{"compound": "(221)-oriented Hf₂NbAl surface", "space_group": "Cmcm, #63", "method": "r2SCAN", "surface energy per unit area [J/m2]": 2.00}
{"compound": "(201)-oriented HfCoGe surface", "space_group": "Pnma, #62", "method": "r2SCAN", "surface energy per unit area [J/m2]": 2.16}
{"compound": "(221)-oriented ScNi₄As₂ surface", "space_group": "P4₂/mnm, #136", "system": "no spin", "method": "r2SCAN", "surface energy per unit area [J/m2]": 1.50}
{"compound": "(021)-oriented Ti₂Ge₃ surface", "space_group": "Cmce, #64", "method": "r2SCAN", "surface energy per unit area [J/m2]": 1.44}
{"compound": "CdSiSb2", "space_group": "I-42d", "system": "(110) surface", "method": "r2SCAN+rVV10", "surface energy per unit area [J/m2]": 0.62}
{"compound": "(0001)-oriented CsSbO₃ surface", "space_group": "R3̄, #148", "method": "r2SCAN+rVV10", "surface energy per unit area [J/m2]": 0.14}
{"compound": "Ca3SnSe4", "space_group": "P4/mmm", "system": "(110) surface", "method": "r2SCAN+rVV10", "surface energy per unit area [J/m2]": 0.47}
{"compound": "(101)-oriented Tl₂LaBr₅ surface", "space_group": "Pnma, #62", "method": "r2SCAN", "surface energy per unit area [J/m2]": 0.15}
{"compound": "(101)-oriented BaSiTe₃ surface", "space_group": "P1̄, #2", "method": "r2SCAN+rVV10", "remark": "perhaps lowered by a distortion", "surface energy per unit area [J/m2]": 0.26}
{"compound": "(100)-oriented Ti₃AlC₄ surface", "space_group": "Pm3̄m, #221", "method": "r2SCAN", "surface energy per unit area [J/m2]": 1.61}
{"compound": "(102)-oriented MnCuAl₂ surface", "space_group": "P4/mmm, #123", "method": "r2SCAN", "surface energy per unit area [J/m2]": 1.36}
{"compound": "Ni2PdP", "space_group": "I-4", "system": "(110) surface, no spin", "method": "r2SCAN", "surface energy per unit area [J/m2]": 1.42}
{"compound": "(101̄0)-oriented alpha-MnAs surface", "method": "r2SCAN", "surface energy per unit area [J/m2]": 0.88}
{"compound": "(021)-oriented orthorhombic Ni₃Sb surface", "system": "no spin", "method": "PBEsol", "surface energy per unit area [J/m2]": 1.49}
{"compound": "(112)-oriented Cu₃AsTe₄ surface", "space_group": "I4̄2m, #121", "method": "r2SCAN", "surface energy per unit area [J/m2]": 0.31}
{"compound": "(101̄0)-oriented Sr₂H₃I surface", "space_group": "P3̄m1, #164", "method": "r2SCAN", "surface energy per unit area [J/m2]": 0.49}
{"compound": "(331)-oriented YAl₃N₄ surface", "space_group": "P4̄3m, #215", "method": "r2SCAN", "remark": "may be polar", "surface energy per unit area [J/m2]": 1.93}
{"compound": "Li2S", "space_group": "P63/mmc", "system": "(10-11) surface", "method": "r2SCAN", "remark": "perhaps lowered by a distortion", "surface energy per unit area [J/m2]": 0.26}
{"compound": "(101̄0)-oriented K₆MnS₄ surface", "space_group": "P6₃mc, #186", "method": "r2SCAN", "surface energy per unit area [J/m2]": 0.28}
{"compound": "(210)-oriented Mg₃Ru₂ surface", "space_group": "P4₁32, #213", "method": "r2SCAN", "surface energy per unit area [J/m2]": 1.43}
{"compound": "MgAl2SnN4", "space_group": "I-42m", "system": "(112) surface", "method": "r2SCAN", "remark": "may be polar", "surface energy per unit area [J/m2]": 2.34}
{"compound": "(011̄2)-oriented Ba₂LaFe₃O₉ surface", "space_group": "P3̄m1, #164", "method": "r2SCAN", "remark": "may be polar", "surface energy per unit area [J/m2]": 0.97}
{"compound": "(211)-oriented MnCo₈ surface", "space_group": "I4/mmm, #139", "method": "r2SCAN", "surface energy per unit area [J/m2]": 2.58}
{"compound": "(102)-oriented chalcopyrite ZnSiAs₂ surface", "method": "r2SCAN", "surface energy per unit area [J/m2]": 0.81}